1. Ni2HfSi2 in I4/mmm: r²SCAN density of states within about 0.2 eV of the Fermi level 0.494 states/eV per atom, Drude plasma energy (mean over directions) 5.502 eV, Drude plasma energy (in the basal plane) 4.776 eV, Drude plasma energy (along c) 6.722 eV, resistivity times mean free path, ρλ (mean over directions) 9.723 10⁻¹⁶ Ω m², resistivity times mean free path, ρλ (in the basal plane) 11.91 10⁻¹⁶ Ω m²
2. TiMo in Pm-3m: MS2 density of states within about 0.2 eV of the Fermi level 1.789 states/eV per atom, mean Fermi velocity 4.053 10⁵ m/s
3. PtRh2 in P-3m1: LDA density of states within about 0.2 eV of the Fermi level 1.511 states/eV per atom, mean Fermi velocity 4.190 10⁵ m/s
4. CrMn2Ni in Fm-3m, +3.6% biaxial strain in the (001) plane: optPBE-vdW (remark: doubtful) density of states within about 0.2 eV of the Fermi level 1.135 states/eV per atom, mean Fermi velocity 2.232 10⁵ m/s, spin polarisation near the Fermi level -40.62 %, largest spin moment on one atom 2.789 μB, energy relative to the unstrained cell 9.128 meV/atom, mean in-plane stress, positive in tension 4.253 GPa